{"compound": "orthorhombic Ba1 Ni1 O3 Pb1", "space_group": "Imm2, No. 44", "system": "pressurized to 2.5 GPa", "method": "PBE", "volume per atom [Å³/atom]": 15.9}